Calculated properties

compound & symmetry & system & theory & remark & result \\
\hline
Al₅Co₄Cu & No. 123 & - & PET-OMat-S (machine-learned potential) & - & c44 127.0 GPa; isotropic Poisson ratio (VRH) 0.260; vL (polycrystal) 6.802 km/s; polycrystalline transverse sound velocity 3.873 km/s; Debye temperature from elastic constants 560.8 K \\
La₂O₂Zr & No. 139 & - & PBEsol & - & atomic volume 24 Å³/atom \\
CrNi₃ & No. 194 & - & MEAM (force field) & not the ground state & c44 57.95 GPa; isotropic Poisson ratio (VRH) 0.325; vL (polycrystal) 5.790 km/s; polycrystalline transverse sound velocity 2.946 km/s; Debye temperature from elastic constants 440.1 K \\
Sn₂Ta & No. 180 & - & r2SCAN+SOC & - & electronic density of states near the Fermi level (within about 0.2 eV) 0.471 states/eV per atom \\
PPt & No. 166 & -4.5% biaxial strain parallel to (0001) & PET-MAD-S 1.6 (machine-learned potential) & - & E_strain 35.09 meV/atom; direction-averaged in-plane stress σip (positive for tension) -6.359 GPa \\
CI₂Sc₂ & No. 166 & initialized in the C2/m phase & HSE06+D3 & - & atomic volume 23 Å³/atom \\
C₄H₁₅B₁₁Br₆Pb & No. 2 & - & PBEsol+D3 & - & theoretical band-gap energy 3.7 eV \\
A15 V3Si & Pm-3n & - & PBEsol+SOC & - & electronic density of states near the Fermi level (within about 0.2 eV) 1.532 states/eV per atom \\
Ba₂O₆ScTa & No. 25 & - & MS2 & - & atomic volume 14 Å³/atom \\
Al₁₂NbTiW₂ & No. 47 & uniaxial [100] strain of +1% & r²SCAN & - & unit cell dimension a 3.842 Å; length of lattice vector b 7.587 Å; c-axis lattice parameter 8.386 Å; mass density 5.654 g/cm3; average nearest-neighbor distance 2.693 Å; minimum distance from Al to its nearest neighbors 2.678 Å \\
Ag₃Pt & No. 221 & under 4 GPa pressure & r²SCAN & - & atomic volume 16 Å³/atom \\
potassium thioarsenate & No. 217 & - & v2-sregTM & - & average electron effective mass 0.81 m0 \\
Pt₃Si & No. 12 & +0.75% biaxial strain parallel to (001) & PBEsol & - & electronic density of states near the Fermi level (within about 0.2 eV) 0.218 states/eV per atom; E_strain 1.396 meV/atom; direction-averaged in-plane stress σip (positive for tension) 2.026 GPa \\
AgF₃Mn & No. 221 & in the AgZnF₃ lattice & r2SCAN+SOC & - & magnetization M 1.0 μ_B/atom \\
As₂BiSc₃ & No. 194 & in the Sc₃P₂Bi lattice & PBEsol & - & electronic density of states near the Fermi level (within about 0.4 eV) 0.357 states/eV per atom \\
Fe6Co2PdNi & P4mm & - & mBEEF & - & electronic density of states near the Fermi level (within about 0.2 eV) 0.450 states/eV per atom; degree of spin polarisation around EF -44.11 %; maximum site-projected spin moment 3.146 μ_B \\